compound; symmetry; system; functional; calculated bandgap energy [eV]
Ge3Se4S; C2/m; -; r²SCAN+rVV10; 0.00
Hf7SrO15; P-1; -; hybrid DFT (HSE06); 5.89
SbAsTe3; R3c; NSP calculation; r²SCAN+rVV10; 0.47
R-phase FeBiO3; -; -; hybrid DFT (HSE06); 3.45